Computed values

When a (001)-oriented orthorhombic TaRh2 surface (Pnma) (film 16.5 angstroms in thickness) is calculated with DFT-PBEsol, the work function Φ is 4.18 eV.
When the (100) surface of Fe4Pt2Pd3 (C2/m) (8.0 Å film) is calculated with DFT-r2SCAN, the work function Φ is 4.40 eV.